DFT results

The recoil ejection of Zr from the surface of initially bare monoclinic ZrO2(-111), then modified (O replaced by 2 Cl: 3.0 per nm²) (kick along the outward normal to the Zr atom, which has 4 Zr-O and 2 Zr-Cl bonds to the surface and lies 2.35 Å below the highest atom, 1.33 nm² cell at 0 K, one trajectory after a recoil of 20.5 eV, the departing fragment being the kicked atoms with any ligands that hung on them, less any that have broken away) was studied in r²SCAN molecular dynamics (remark: may be off, as the trajectory didn't conserve energy well), where its kinetic energy of the departing fragment along the surface normal at t = 8.25 fs equals 18.39 eV, its kinetic energy of the departing fragment along the surface normal at t = 17.34 fs equals 14.34 eV, its kinetic energy of the departing fragment along the surface normal at t = 25.81 fs equals 11.44 eV, its kinetic energy of the departing fragment along the surface normal at t = 37.09 fs equals 8.22 eV, its kinetic energy of the departing fragment along the surface normal at t = 51.83 fs equals 4.52 eV and its kinetic energy of the departing fragment along the surface normal at t = 69.99 fs equals 2.02 eV.
Within r²SCAN molecular dynamics, the recoil ejection of HfCl(OH2) from the surface of amorphous HfO2 with 6.7 OH per nm², then modified (added HCl: 3.3 per nm²) (kick along the outward normal to the group fragment of 1 Hf, 1 Cl, 1 O and 2 H as a whole, which has 5 Hf-O bonds to the surface and whose Hf lies 2.37 Å below the highest atom, 1.19 nm² cell at 0 K, one trajectory after a recoil of 11.6 eV, the departing fragment being the kicked atoms with any ligands that hung on them, less any that have broken away) (remark: may be off, as the trajectory didn't conserve energy well; a learned potential made the glass) is found to have a kinetic energy of the departing fragment along the surface normal at t = 283.3 fs of 0.31 eV, a kinetic energy of the departing fragment along the surface normal at t = 380.8 fs of 0.30 eV and a kinetic energy of the departing fragment along the surface normal at t = 430.3 fs of 0.46 eV.
The recoil ejection of TiCl3 from the surface of initially bare TiN(100), with N replaced by 3 Cl at 5.6 per nm² (outward-normal kick to TiCl3 (2× Ti-Cl surface bonds, Ti at −1.39 Å relative to the highest atom), 0.71 nm² cell area, 0 K, one trajectory, 0.7788 eV recoil, fragment comprising the kicked atoms and ligands that remained bound to them, less any that dissociated) was studied in r²SCAN molecular dynamics (remark: may be off, as the trajectory didn't conserve energy well), where its kinetic energy of the departing fragment along the surface normal at t = 66.94 fs equals 0.19 eV, its kinetic energy of the departing fragment along the surface normal at t = 210.09 fs equals 0.11 eV, its kinetic energy of the departing fragment along the surface normal at t = 381.32 fs equals 0.04 eV and its kinetic energy of the departing fragment along the surface normal at t = 541.31 fs equals 0.09 eV.
The recoil ejection of GaCl from the surface of GaN(0001) surface with Cl at three-quarter coverage with respect to the top Ga layer (Ga at z_top − 2.12 Å (z_top = highest atom), GaCl kicked as one unit along the outward normal with its shared ligands, bonded to the surface via 3 Ga-N, 1 Ga-Cl and 1 Cl-Ga, A = 1.05 nm², T = 0 K, 8.724 eV recoil, single trajectory, fragment = kicked atoms + ligands that went with them − any that came off) was studied in r²SCAN molecular dynamics (remark: may be off, as the trajectory didn't conserve energy well), where its kinetic energy of the departing fragment along the surface normal at t = 14.48 fs equals 7.15 eV, its kinetic energy of the departing fragment along the surface normal at t = 30.21 fs equals 4.52 eV, its kinetic energy of the departing fragment along the surface normal at t = 49.86 fs equals 2.53 eV, its kinetic energy of the departing fragment along the surface normal at t = 75.12 fs equals 1.58 eV, its kinetic energy of the departing fragment along the surface normal at t = 106 fs equals 0.94 eV and its kinetic energy of the departing fragment along the surface normal at t = 148.1 fs equals 0.79 eV.
Within r²SCAN molecular dynamics, the recoil ejection of SiI from the surface of Si(100)-(2×1):H surface (one H per dimer atom) after substitution of I for H at 1.7 sites/nm² (kick along the outward normal to the group SiI as a whole, which has 3 Si-Si bonds to the surface and whose Si lies 2.28 Å below the highest atom, 1.18 nm² cell at 0 K, one trajectory after a recoil of 31.24 eV, the departing fragment being the kicked atoms with any ligands that hung on them, less any that have broken away) is found to have a kinetic energy of the departing fragment along the surface normal at t = 62.64 fs of 21.84 eV and a kinetic energy of the departing fragment along the surface normal at t = 72.18 fs of 21.10 eV.
Within r²SCAN molecular dynamics, the recoil ejection of MoF from the surface of monolayer MoS2 with an areal density of 8.6 nm⁻² of F substituted on the S sublattice (Mo at z_top − 1.90 Å (z_top = highest atom), MoF kicked as one unit along the outward normal with its shared ligands, bonded to the surface via 3 Mo-S, 2 Mo-F and 2 F-Mo, A = 1.40 nm², T = 0 K, 10.65 eV recoil, single trajectory, fragment = kicked atoms + ligands that went with them − any that came off) is found to have a kinetic energy of the departing fragment along the surface normal at t = 140.5 fs of 1.90 eV, a kinetic energy of the departing fragment along the surface normal at t = 172.87 fs of 0.87 eV, a kinetic energy of the departing fragment along the surface normal at t = 215.37 fs of 0.81 eV and a kinetic energy of the departing fragment along the surface normal at t = 260.43 fs of 0.81 eV.
Within r²SCAN molecular dynamics, the recoil ejection of MoH from the surface of initially bare Mo(110), then modified (added H: 3.6 per nm²) (kick along the outward normal to the group MoH as a whole with ligands that it shared with its neighbours, which has 10 Mo-Mo and 2 H-Mo bonds to the surface and whose Mo lies 1.07 Å below the highest atom, 0.84 nm² cell at 0 K, one trajectory after a recoil of 8.011 eV, the departing fragment being the kicked atoms with any ligands that hung on them, less any that have broken away) is found to have a kinetic energy of the departing fragment along the surface normal at t = 13.99 fs of 6.94 eV, a kinetic energy of the departing fragment along the surface normal at t = 27.19 fs of 5.76 eV, a kinetic energy of the departing fragment along the surface normal at t = 42.59 fs of 4.52 eV, a kinetic energy of the departing fragment along the surface normal at t = 62.39 fs of 3.25 eV, a kinetic energy of the departing fragment along the surface normal at t = 82.19 fs of 2.25 eV and a kinetic energy of the departing fragment along the surface normal at t = 108.59 fs of 1.35 eV.
The recoil ejection of In from the surface of bare a-InGaZnO4 modified by 2:1 F-for-O replacement (7.7/nm²) (kick along the outward normal to the In atom, which has 2 In-O and 4 In-F bonds to the surface and lies 1.78 Å below the highest atom, 1.16 nm² cell at 0 K, one trajectory after a recoil of 8.822 eV, the departing fragment being the kicked atoms with any ligands that hung on them, less any that have broken away) was studied in r²SCAN molecular dynamics (remark: may be off, as the trajectory didn't conserve energy well; a learned potential made the glass), where its kinetic energy of the departing fragment along the surface normal at t = 226.31 fs equals 0.52 eV and its kinetic energy of the departing fragment along the surface normal at t = 271.31 fs equals 0.46 eV.